DFT results

β-Ga2O3 (C2/m) with Ti on 1.67% of the Ga sites (6.3×10²⁰ cm⁻³), periodic array of neutral dopants, site beside 6 O, at the undoped r2SCAN lattice, no spin-orbit coupling; r2SCAN meta-GGA (remark: not checked against measurements; dopant states pin the Fermi level, so the carrier count is an estimate); projection of the CBM state onto Ti: 0.6 %; energy of the minority-spin conduction band edge relative to the majority-spin edge: 0.006 eV